Calculated properties

gaseous Mn(OH)(acac)⁺, quintet, cation of: (acetylacetonato)(hydroxo)manganese / ωB97X-D3(BJ) / Hirshfeld atomic charge of Mn: 0.79 e / Hirshfeld charge on the OH ligand: -0.08 e / net Hirshfeld charge on the acetylacetonato ligand: 0.30 e / Hirshfeld atomic spin population of manganese: 3.77 / spin population (Hirshfeld) of the hydroxido ligand: 0.11 / Hirshfeld spin population of the pentane-2,4-dionato ligand: 0.12